Simulation summary

We ran r²SCAN on orthorhombic CaAg4Zn in Pmma, orthorhombic and found that its unscreened plasma energy of free electrons is 5.26 eV, its least unscreened plasma energy over polarisations is 4.10 eV, its lowest plasmon is 7.96 eV, its plasmonic quality −ε1/ε2 at 633 nm is 2.0, its sunlight absorbed by an opaque piece is 19 % and its daylight through a 10 nm film is 39 %.